First-principles data

r²SCAN predicts that NbPt12Sn3 (P4/mmm) has a resistivity times mean free path along worst axis of 63.9 ×10⁻¹⁶ Ω m².